compound, symmetry, system, functional, remark, result
Ga-doped rutile TiO₂ with 2 Ga replacing Ti and 1 O vacancy per 8 formula units, -, "most stable configuration found, (101)-oriented film pseudomorphic on MoO₂, P1 symmetry, axes of the ideal rutile cell", PBEsol, not checked against measurements; for one orientation of the dopants; undoped rutile TiO2 comes out much too soft; includes local shifts around the defects, average a-axis polar displacement of titanium atoms 0.083 Å; mean polar displacement Δ_Ti along b 0.024 Å; mean Ti polar displacement along the c axis 0.087 Å; ionic polarization P_ion (nominal charges) 14.0 μC/cm²
wurtzite AlN with Zn on 16.7% of the cation sites and Ti on 16.7% of the cation sites, -, "(0001) film at -1% biaxial strain, one quasi-random Al32Zn8Ti8N48 cell", LDA, the same calculation in r2SCAN+rVV10 missed its lab check, "thickness-extensional coupling factor squared, k_t² 6.2 %"
alpha-Al2O3, R-3c, "F on O's site next to Mg on Al's site, charge 0, atom: F with 3 Al at 1.88 to 2.17 Å and 1 Mg at 1.98 Å, part of the defect", HSE06 ΔSCF on r2SCAN geometries, "such values missed their lab check, which had only other elements", F 1s BE shift referenced to the fluorine-on-oxygen defect with charge +1 -0.47 eV
gaseous InH2(SiMe3), -, name: dihydrido(trimethylsilyl)indium, CCSD(T)//ωB97X-D3(BJ), not checked against measurements, vertical ionization energy 8.65 eV; adiabatic ionization potential (cation consists of loosely bound fragments) 6.59 eV; vertical electron affinity EA_v 0.52 eV; electron affinity (adiabatic) 0.76 eV; VDE of the anion 1.27 eV
H/Si(100)-(2×1) at 1 ML coverage (one H on each dimerized Si), -, "band of the C-C stretch of CH3 bonded to C (mixed with the rock of CH3 bonded to N; rock of CH3 bonded to C; one mode per cell) at the reacting site after the step Si-H* + Hf(NEtMe)4 → Si-NEtMe* + HfH(NEtMe)3, lateral cell size 1.2 nm²", PBEsol, the product may have lower forms, ω_harm 901 cm^-1
α-cristobalite SiO2(101) with 4.9 Si-CH3 per nm², -, "etch step (*O)3Si(CH3) + HF(g) → (*O)3SiF + CH4(g) (HF replacing CH3), lateral cell area of 1.63 nm²", transition-state theory on ωB97M-V//r2SCAN+rVV10, r2SCAN+rVV10 missed its lab check on barriers, "log10 of the rate in s⁻¹ at which a free site reacts over the barrier with the gas at 1 Torr, 25 °C -25.1; log10 of the rate in s⁻¹ at which a free site reacts over the barrier with the gas at 1 Torr, 250 °C -13.3; log10 of the rate in s⁻¹ at which a free site reacts over the barrier with the gas at 1 Torr, 600 °C -7.0; common logarithm of the elementary-step rate constant in s⁻¹ at 25 °C, referenced to the adsorbed state -21.8; common logarithm of the elementary-step rate constant in s⁻¹ at 250 °C, referenced to the adsorbed state -7.4; common logarithm of the elementary-step rate constant in s⁻¹ at 600 °C, referenced to the adsorbed state 0.2"
bare tungsten(110), -, "bis(ethylcyclopentadienyl)ruthenium adsorbed on a full inhibitor layer of ethanol (bound by EtOH → C2H5O* + ½ H2; 6.7 per nm²), less one molecule per cell,, lateral cell area: 1.48 nm²", rev-vdW-DF2//r2SCAN+rVV10, not checked against measurements; the reference layer relaxed to a lower form, "adsorption energy of the intact molecule, negative when bound -0.50 eV"
non-crystalline Ga-Zn oxide of metal composition Ga:Zn = 2:1, -, "O atom (bonded to 3 Ga; 3.07 Å from the defect) at an O vacancy (charge 0; the missing O was bonded to 3 Ga; nearest metals Ga at 1.4 Å, Ga at 1.6 Å, Ga at 2.3 Å, Zn at 3.2 Å and Ga at 3.3 Å)", LAK on r2SCAN geometries, such values missed their lab check; a learned potential made the glass, ¹⁷O QCC (C_Q) 5.57 MHz
C₂H₆ adspecies on the Si termination of NbSi₂(101̄2), -, -, optB88-vdW//rev-vdW-DF2, the same calculation in rev-vdW-DF2 missed its lab check on binding energies, "ΔG_ads (harmonic approximation, 200 °C, 10 Pa) 0.66 eV; ΔG_ads (harmonic approximation, 300 °C, 10 Pa) 0.84 eV; ΔG_ads (harmonic approximation, 400 °C, 10 Pa) 1.02 eV"
(2×2) phase of fcc-site O on Ir(111) at 1/4 ML coverage, -, "F atom (in C4F5; bonded to C; F-C 1.30 Å) of reacted hexafluorobutadiene (split into F (on Ir) and C4F5 (on Ir and O)), surface coverage 0.98 nm⁻²", r2SCAN ΔSCF on r2SCAN+rVV10 geometries, "its lab check passed, but had no case like this; other products may be lower", "F 1s binding energy (referenced to the Fermi level, calibrated to one measured line) 686.64 eV"
free pair of neutral carbon and lanthanum atoms, -, "lab energies for C on stationary La, classical scattering off the repulsive wall of the lowest electronic state found", scalar-relativistic r2SCAN, not checked against measurements, cross-section for nuclear stopping at an energy of 109 eV 46.2 eV Å²; cross-section for nuclear stopping at an energy of 326 eV 80.6 eV Å²; cross-section for nuclear stopping at an energy of 1086 eV 127 eV Å²; cross-section for nuclear stopping at an energy of 3259 eV 168 eV Å²
gaseous SnH3Cl, -, name: chlorotrihydridotin, ωB97M-V//ωB97X-D3(BJ), -, Cl 3p contribution to the orbital from which the electron is removed in vertical ionisation 74 %; H 1s contribution to the orbital from which the electron is removed in vertical ionisation 21 %; root-mean-square radius of the orbital emptied on vertical ionisation 1.8 Å
Cl atom loss from gaseous SnCl₂Br to form SnClBr, -, -, CCSD(T)//ωB97X-D3(BJ), not checked against measurements, bond cleavage energy at 0 K 1.82 eV
cleavage of the Ru(PH₃)–CO bond in gas-phase Ru(CO)(PH₃), -, -, CCSD(T)//ωB97X-D3(BJ), "not checked against measurements; a ground state's spin is unsure; a species has a lower, rearranged form", bond cleavage energy at 0 K 2.05 eV
"freestanding Hf₀.₅Zr₀.₅O₂ membrane with (001) faces and 6 cation layers, derived from the tetragonal P42/nmc polymorph", -, "Miller indices referred to a 3.6 × 3.6 × 5.2 Å cell, alternating Hf and Zr planes, under -3% biaxial strain, clean surfaces", r2SCAN+rVV10, not checked against measurements, "specific surface energy (mean of both faces, relative to the equally strained crystal) 1.6 J/m^2; energy above the unstrained bulk P21/c phase 620.7 meV per cation; total energy of the uncleaved crystal at matching strain relative to that of undeformed monoclinic bulk (space group P21/c) 214.4 meV per cation; vacuum-level difference ΔE_vac between the two sides (absolute value) 0.00 eV"
Ta₂AlC, P6₃/mmc, point defect W_Al, r2SCAN, not checked against measurements, "defect formation energy of dissolved W, chemical potentials fixed by bulk W and bulk Al 1.49 eV"
CH3C(CH)CH2 adsorbed on Cu(111), -, -, RPBE//rev-vdW-DF2, the same calculation in rev-vdW-DF2 missed its lab check, formation energy relative to CH₄(g) and H₂(g) 5.69 eV
CH₃O_ads → CH₃_ads + O_ads on aluminum-terminated Al₃Ti(110), -, -, harmonic transition-state theory on RPBE//rev-vdW-DF2, -, log10 of the forward rate constant in s⁻¹ at 200 °C 3.0; log10 of the forward rate constant in s⁻¹ at 300 °C 4.9; log10 of the forward rate constant in s⁻¹ at 400 °C 6.2; log10 of the reverse reaction rate per site in s⁻¹ at unit coverages and 300 °C -5.1
"Hf₀.₅Zr₀.₅O₂:La,Al (P21/c monoclinic), La on 3.12% and Al on 3.12% of cation sites, compensating vacancies on 1.56% of O sites", -, "σ = 0, single SQS configuration, Hf₁₅Zr₁₅LaAlO₆₃", r2SCAN, not checked against measurements, energy referenced to the polar Pca21 structure -38.4 meV per formula unit
"hydroxylated monoclinic HfO2(-111), with 2.3 terminal OH and 2.3 bridging OH per nm²", -, "surface Hf atom (bonded to 6 O, and to N of the adsorbate; 1.8 Å below the adsorbate-free surface's top heavy atom) beside intact adsorbed HNMe2, coverage 0.76 per nm²", HSE06 ΔSCF on r2SCAN+rVV10 geometries, "its lab check passed, but had no case like this; less sure for a transition metal in a compound", Hf 4f7/2 binding energy shift relative to the substrate peak 0.15 eV
an isolated pair of neutral Y and Pd atoms, -, "lowest electronic state found, the interaction energy over the bare nuclei's repulsion", scalar-relativistic r2SCAN, not checked against measurements, Coulomb screening factor for atoms 0.3 Å apart 0.124; Coulomb screening factor for atoms 0.35 Å apart 0.0985; Coulomb screening factor for atoms 0.4 Å apart 0.0795; Coulomb screening factor for atoms 0.45 Å apart 0.0628; Coulomb screening factor for atoms 0.5 Å apart 0.0505; Coulomb screening factor for atoms 0.6 Å apart 0.0343
the gas-phase protolysis Ti(N(CH3)2)4 + NH3 → Ti(N(CH3)2)3(NH2) + HN(CH3)2, -, -, PBE0-D3(BJ)//ωB97X-D3(BJ), the same calculation in ωB97M-V missed its lab check on activation energies, H(TS) − H(separated reactants) at 298 K on the singlet (S = 0) surface 42.9 kJ mol⁻¹
IrAl, Pm-3m, "free-standing 0.21 nm thick (110) film, 1 atomic layer", RPBE on rescaled r2SCAN geometries, not checked against measurements, E − E_bulk per atom at 0 K 1.549 eV per atom; excess energy per unit nominal surface area at 0 K 1.91 J/m^2
bare RuAl(110) surface, -, "surface Ru atom (bonded to H, 6 Al and 4 Ru; level with the adsorbate-free surface's top heavy atom; one of 2 alike) beside intact adsorbed HNEt2, surface coverage 1.00 nm⁻²", r2SCAN ΔSCF on r2SCAN+rVV10 geometries, "its lab check passed, but had no case like this; its calibration, in a metal, may not carry over", "Ru 3d5/2 binding energy (referenced to the Fermi level, calibrated to one measured line) 278.54 eV"